{"compound": "Sc5Sb3S", "space_group": "P-31m", "system": "Cl substituting for S, 1 in 6", "method": "optB88-vdW", "remark": "doubtful: it includes the strain energy of another functional's geometry", "substitution energy E_sub [eV]": 0.8}
{"compound": "Zr2Sn2S3Se5", "space_group": "P3m1", "system": "point defect As_{Se} (site 2 of 5), substitution level 1/20", "method": "PET-OMat-S (machine-learned potential)", "remark": "doubtful: it includes the strain energy of another functional's geometry", "substitution energy E_sub [eV]": 2.0}
{"compound": "La2Au4Ga3Al", "space_group": "C222", "system": "point defect Ag_{Au} (site 2 of 3), substitution level 1/12", "method": "PBEsol", "substitution energy E_sub [eV]": 0.6}
{"compound": "HgZnTe2", "space_group": "Pmn2_1", "system": "point defect Bi_{Te} (next to 3 Hg and 1 Zn), substitution level 1/16", "method": "SevenNet-l3i5 (machine-learned potential)", "substitution energy E_sub [eV]": 0.8}
{"compound": "Sc5SnBi4", "space_group": "I4/m", "system": "point defect Ag_{Bi}, substitution level 1/12", "method": "r2SCAN", "substitution energy E_sub [eV]": 1.9}
{"compound": "V6WGe", "space_group": "Pm-3", "system": "Zr substituting for W, 1 in 4", "method": "r2SCAN", "substitution energy E_sub [eV]": 1.3}
{"compound": "Ba2Ga3Sn5", "space_group": "C222", "system": "Al substituting for Sn (site 1 of 4), 1 in 15", "method": "PBEsol", "substitution energy E_sub [eV]": 0.3}
{"compound": "ferroelectric lithium metaniobate", "system": "point defect Se_{O}, substitution level 1/24", "method": "HSE06", "remark": "doubtful: the cell isn't fully relaxed", "substitution energy E_sub [eV]": 5.2}
{"compound": "double perovskite Ca2AlTaO6", "system": "point defect S_{O} (site 1 of 3), substitution level 1/24", "method": "LDA", "remark": "doubtful: it includes the strain energy of another functional's geometry", "substitution energy E_sub [eV]": 5.3}
{"compound": "Ti3NTe", "space_group": "Cmcm", "system": "point defect Zr_{Ti} (site 2 of 2), substitution level 1/18", "method": "PET-MAD-S 1.6 (machine-learned potential)", "substitution energy E_sub [eV]": -0.1}
{"compound": "scheelite-type hafnium germanate", "system": "point defect Au_{Ge}, substitution level 1/4", "method": "WC", "remark": "doubtful: it includes the strain energy of another functional's geometry", "substitution energy E_sub [eV]": 7.1}
{"compound": "ScPt2Ag", "space_group": "I4/mmm", "system": "Cd substituting for Ag, 1 in 8", "method": "r2SCAN+SOC", "remark": "doubtful: it includes the strain energy of another functional's geometry", "substitution energy E_sub [eV]": -0.4}
{"compound": "Mg10Zn3Ga3", "space_group": "P-62m", "system": "Sn substituting for Mg (next to 3 Ga, 2 Mg and 3 Zn), 1 in 20", "method": "PBEsol", "remark": "doubtful", "substitution energy E_sub [eV]": 0.2}
{"compound": "ThCoSb", "space_group": "F-43m", "system": "point defect Ni_{Co}, substitution level 1/8", "method": "PBEsol", "substitution energy E_sub [eV]": 0.0}
{"compound": "SrLa2SnO6", "space_group": "P2_1/c", "system": "point defect Al_{Sn}, substitution level 1/4", "method": "r2SCAN+rVV10", "remark": "doubtful: it includes the strain energy of another functional's geometry", "substitution energy E_sub [eV]": -1.2}
{"compound": "BaRh3Ge2", "space_group": "Imma", "system": "point defect Ga_{Ge}, substitution level 1/12", "method": "r2SCAN", "substitution energy E_sub [eV]": 0.1}